{"compound": "SrSnSeO6", "space_group": "P312", "method": "PET-OMat-S (machine-learned potential)", "elastic modulus C44 [GPa]": 36.54, "Poisson's ratio (Voigt–Reuss–Hill average)": 0.287, "longitudinal wave speed cL in a polycrystal [km s⁻¹]": 5.544, "polycrystalline shear wave velocity [km s⁻¹]": 3.030, "Debye temperature ΘD from the average sound velocity [K]": 415.4}